Compound & Space group & Case & Theory & Remark & Mean electron effective mass [electron masses] \\
\hline
monoclinic ordered Hf$_{0.25}$Ti$_{0.75}$O$_{2}$ & C2/m & +1.5% strain applied along the [001] axis & r2SCAN meta-GGA & doubtful & 0.98 \\
TiSiO4 & P2 & +3% biaxial strain in the (100) plane & PBEsol+U & doubtful & 7.37 \\
SnSiO4 & Pmn21 & -0.5% biaxial strain in the (001) plane & DFT (PBE) & - & 0.29 \\
trigonal ordered TlAlS$_{0.5}$Se$_{1.5}$ & P3m1 & -1.6% strain applied along the [1$\bar{1}$00] axis & PBEsol+D3 & - & 0.09 \\
monoclinic ordered Mg$_{0.125}$Zn$_{0.875}$O & Pm & +0.8% strain applied along the [010] axis & DFT-LDA & - & 0.17 \\
trigonal Al5 Ga1 P6 & P3m1 & at the lattice parameters of GaAl$_{5}$As$_{6}$ & DFT-LDA & doubtful & 0.15 \\
hexagonal ordered W$_{0.5}$Mo$_{0.5}$Te$_{2}$ & P$\bar{6}$m2 & - & GLLB-SC & - & 0.47 \\
orthorhombic ordered Ba$_{0.5}$Sr$_{0.5}$Zr$_{0.5}$Ti$_{0.5}$O$_{3}$ & Pmmm & - & r2SCAN meta-GGA & - & 0.66 \\